| Compound | Space group | System | Method | Density of states N(E) averaged over approximately E_F ± 0.4 eV [states/eV per atom] |
|---|---|---|---|---|
| Sc4Rh2NiGa | R-3m | Hf substituting for Sc (next to 1 Ga, 3 Ni, 4 Rh and 6 Sc), 1 in 16 | optPBE-vdW | 0.632 |